Calculated properties

formula & space group & case & theory & remark & calculated electronic band gap [eV] \\
\hline
InSc2N3 & I4/mmm, #139 & - & DFT-HSE06 & - & 1.57 \\
AlAgPdHf & F-43m, #216 & - & DFT-HSE06 & - & 0.00 \\
NbVO4(100) & Cmm2, #35 & 6.6-Å-thick slab & DFT-HSE06 & doubtful & 0.70 \\
Al4Ti2Y & I4/mmm, #139 & - & BLYP & - & 0.00 \\
HfCs2Br2Cl3I & Fmm2, #42 & - & GW (G0W0@HSE06) & - & 5.44 \\
Mg5CaAs4 & P-3m1, #164 & - & DFT-PBEsol & - & 0.93 \\
AuRh2Zr2(100) & P4/mbm, #127 & 7.3-Å-thick slab & rev-vdW-DF2 & - & 0.00 \\
Hf2TiN & Immm & (010) surface, 6.1 Å film & DFT-HSE06 & - & 0.00 \\
Cu8AgPt3(001) & C2/m, #12 & 12.8-Å-thick slab & DFT-r2SCAN & - & 0.00 \\
Rh7Ge & Pmm2, #25 & - & TM & - & 0.00 \\
Na2Li2NpO5 & Cm & - & PBEsol+U & - & 2.93 \\
Pd2TeSe2S & P21, #4 & - & OFR2 & - & 0.00 \\